DFT results

Within LAK on r2SCAN geometries, an O atom (neighbours Ga at 1.89 Å (which has 4 O), Ga at 1.91 Å (4 O), Zn at 1.95 Å (4 O); 2.12 Å from the defect) at an O vacancy (charge +2; the missing O was bonded to 2 In and 1 Ga; nearest metals Ga at 2.0 Å, In at 2.4 Å, Zn at 2.8 Å, Ga at 2.8 Å and In at 2.8 Å) in low-density a-InGaZnO4 (ρ = 4.75 g/cm³) (remark: such values missed their lab check; a learned potential made the glass; includes a lasting rearrangement of the glass) is found to have a quadrupole coupling C_Q of ¹⁷O of -5.44 MHz and a field-gradient asymmetry η of 0.79.